Simulation summary

At the DFT (r2SCAN) level, the (10-12) surface of TbMg2 (P63/mmc) shows a vacuum work function of 3.30 eV.
According to DFT (r2SCAN), an Al$_{2}$Co$_{3}$Ge$_{2}$(100) slab (Immm) has a vacuum work function of 4.80 eV.